Calculated properties

Task: estimate the DFT (r2SCAN) result for In<sub>14</sub>AgMg (space group P4/mmm, no. 123).
Answer: spread of the superconducting gap over the Fermi surface in r2SCAN, with any correction for spin-orbit coupling 26 %, London penetration depth without defects in r2SCAN, with any correction for spin-orbit coupling 37 nm, coherence length without defects 223 nm, product of λ and the phonons' mean square energy in r2SCAN, with any correction for spin-orbit coupling 53 meV² and logarithmic mean energy of the phonons that couple in r2SCAN, with any correction for spin-orbit coupling 4.9 meV

Task: estimate the r2SCAN+rVV10 result for Pd<sub>13</sub>Ge<sub>2</sub> (space group P-1, no. 2).
Answer: width of the hyperbolic range of photon energy 0.00 eV, chroma C* 5, lightness L* 83, redness a* 1, yellowness b* 5 and least plasma energy over polarisations 3.59 eV

Task: estimate the DFT (r2SCAN) result for a Pb<sub>2</sub>TeO<sub>5</sub>(1 1 0) slab (space group C2/c, no. 15).
Answer: surface energy 0.44 J/m²

Q: What does phonons at Γ and the response to a field (r2SCAN) give for In<sub>2</sub>CdGeN<sub>4</sub> (space group I-42m, no. 121)?
A: The static permittivity, as AMSET was given it is 13.2 and the polar phonon's effective energy is 65 meV.